Calculated properties

Calculations on hexagonal Ag1 In1 Ti1 [P6₃/mmc] with PBEsol yield an electronic DOS in a window of about ±0.2 eV centered on the Fermi energy of 0.946 states/eV per atom, a Voigt–Reuss–Hill shear modulus of 49.57 GPa, a Young's modulus E in the Hill approximation of 129.6 GPa, an elastic modulus C11 of 198.7 GPa, an elastic modulus C12 of 100.8 GPa and an elastic modulus C13 of 58.19 GPa. Calculations on the (100) surface of ScNiSi3 [Cmmm] (7.6 Å film) with BEEF-vdW yield an electronic DOS in a window of about ±0.2 eV centered on the Fermi energy of 0.484 states/eV per atom. Calculations on the (010) surface of Ti4Mo3 [Cm] (6.3 Å film) with r2SCAN yield an electronic DOS in a window of about ±0.2 eV centered on the Fermi energy of 1.358 states/eV per atom. With r2SCAN+rVV10, we obtain for tetragonal Co1 La1 Pd1 Sb2 [P4/nmm] an electronic DOS in a window of about ±0.2 eV centered on the Fermi energy of 0.421 states/eV per atom. Calculations on the (100) surface of MgNiIn [Pnma] (17.0 Å film) with PBEsol yield an electronic DOS in a window of about ±0.2 eV centered on the Fermi energy of 0.554 states/eV per atom. Calculations on rhombohedral Al6 Ni1 [R3̄] with r2SCAN+rVV10 yield an electronic DOS in a window of about ±0.2 eV centered on the Fermi energy of 0.362 states/eV per atom. With BLYP, we obtain for the (111) surface plane of cubic N1 Ni6 Pd2 [Fm3̄m] (slab thickness = 16.9 Å) an electronic DOS in a window of about ±0.2 eV centered on the Fermi energy of 1.368 states/eV per atom. Calculations on the (10-11) surface of Pt2B [P63/mmc] (4.9 Å film) with r2SCAN (remark: doubtful) yield an electronic DOS in a window of about ±0.2 eV centered on the Fermi energy of 0.418 states/eV per atom. With r2SCAN+SOC, we obtain for the (110) surface plane of rock-salt InAs [Fm3̄m] (slab thickness = 4.0 Å) an electronic DOS in a window of about ±0.2 eV centered on the Fermi energy of 0.307 states/eV per atom. With MS0, we obtain for a 2D slab of rhombohedral Cr1 S8 Sb3 [R3̄m] (1-layer) an electronic DOS in a window of about ±0.2 eV centered on the Fermi energy of 0.271 states/eV per atom, a spin polarization near EF of -1.32 % and a maximum local spin moment of 2.625 μ_B. Calculations on trigonal Co2 Mo3 Ru1 Si3 [P3m1] with HSE06 yield an electronic DOS in a window of about ±0.2 eV centered on the Fermi energy of 0.409 states/eV per atom. With r2SCAN+D3(BJ)-ATM, we obtain for tetragonal Au1 Mg2 Rh1 [P4/mmm] an electronic DOS in a window of about ±0.2 eV centered on the Fermi energy of 0.270 states/eV per atom and an average vF of 6.929 10⁵ m/s.